Computed values

Within vdW-DF2, SrCaSn2Te2S2 (P2/m) is found to have a formation enthalpy of -1.15 eV/atom.
CaPdH6 (R-3m, no. 166) was studied in DFT-PBEsol, where its hole effective mass (harmonic mean over directions) equals 0.308 mₑ, its isotropic shear modulus μ (Hill approximation) equals 29.40 GPa, its aggregate Young's modulus Y (VRH) equals 72.08 GPa, its C11 equals 89.88 GPa and its C12 equals 23.03 GPa.